intermetallic PdAl₂ (Fm3̄m, #225), under an applied pressure of 8 GPa by PBEsol -> cell volume per atom 16.0 Å³ per atom
manganese cobalt nickel boride MnCoNi₂B₄ (Pm, #6) by PBEsol -> cell volume per atom 7.8 Å³ per atom
Ti4O5 (I4/m), -2% biaxial strain in the (100) plane by r2SCAN -> cell volume per atom 9.9 Å³ per atom
gallium aluminum phosphide Ga₂AlP₃ (Cm, #8), under an applied pressure of 2 GPa by GFN1-xTB (tight binding) -> cell volume per atom 21.5 Å³ per atom